## OH-terminated α-cristobalite SiO₂(101) with 4.9 OH nm⁻² as single silanols, reaction B-O-H* + AlMe3 → B-O-AlMe2* + CH4 (next cycle's ligand exchange; following O-H* + BCl3 → O-BCl2* + HCl and then O-BCl2* + H2O → O-BCl(OH)* + HCl and then O-BCl(OH)* + H2O → O-B(OH)2* + HCl; the grafted B is bonded to one O of the surface), 1.63 nm² cell
transition-state theory on r²SCAN+rVV10 results
remark: this method missed its lab check on barriers
log10 of the rate of crossing the barrier in s⁻¹ (from the gas at 1 Torr, per free site, 400 °C): 4.5
log10 of the rate constant of crossing the barrier in s⁻¹ (from the adsorbed state, 100 °C): 6.5
log10 of the rate constant of crossing the barrier in s⁻¹ (from the adsorbed state, 200 °C): 7.9
log10 of the rate constant of crossing the barrier in s⁻¹ (from the adsorbed state, 300 °C): 8.9
log10 of the rate constant of crossing the barrier in s⁻¹ (from the adsorbed state, 400 °C): 9.5